r²SCAN gives the (010) surface of Ti2Mo2CN [Imm2] (4.2 Å film) an average nearest-neighbour interatomic distance of 2.046 angstrom, a slab thickness between the outermost nuclei of 2.796 angstrom and a minimum atomic pair distance r_min of 2.019 angstrom.